DFT results

Calculations on orthorhombic SnAl2BaO6 (space group Imm2) with PBE yield a calculated smallest direct gap of 0.984 eV.